Simulation summary

At the DD-PBE0 on HSE06 geometries level, substitutional W in Si (elemental silicon) (charge -1, spin 1/2, about D2d symmetry, nucleus: Si with 4 Si at 2.35 to 2.36 Å, 3.88 Å from the atom with the most spin, mean of 8 alike) (remark: the isotropic part lacks core polarization) shows a ²⁹Si isotropic hyperfine coupling constant of -3.89 MHz and a silicon-29 dipolar hyperfine coupling constant (A∥ − A_iso)/2 of -0.86 MHz.

According to DD-PBE0 on HSE06 geometries, an O–Ge defect pair (O_{C}–Ge_{Si}) in 4H-carborundum (P6₃mc) (4H polytype, charge +1, spin 1/2, on the hexagonal site of C and the quasi-cubic site of Si, about Cs symmetry, nucleus: Si with 4 C at 1.86 to 1.89 Å, 2.96 Å from the atom with the most spin) (remark: the isotropic part lacks core polarization) has a ²⁹Si isotropic hyperfine coupling constant of -16.4 MHz and a silicon-29 dipolar hyperfine coupling constant (A∥ − A_iso)/2 of -1.66 MHz.